Simulation summary

When Ta on the Zr site in monoclinic zirconium(IV) oxide (P2_1/c, No. 14) (charge 0, spin 1/2, about C1 symmetry, nucleus: Zr with 7 O at 2.06 to 2.27 Å, 3.47 Å from the atom with the most spin) is calculated with PBEsol on HSE06 geometries (remark: not checked against measurements), the ⁹¹Zr quadrupole coupling constant CQ is -24.8 MHz.